At the HSE06 (partly with r2SCAN force constants) + T-matrix and Boltzmann transport level, Ru replacing Si (Ru_{Si}) in 4H-SiC (No. 186) (4H, Si(h) site, neutral defects at 1×10²⁰ cm⁻³, directionally averaged) (remark: the same calculation in r2SCAN missed its lab check; from a small supercell, whose images affect the defect strongly) shows a loss of lattice thermal conductivity (LTC) at 300 K of 61 % and an increase in thermal resistivity at 300 K of 3.3 m K/kW.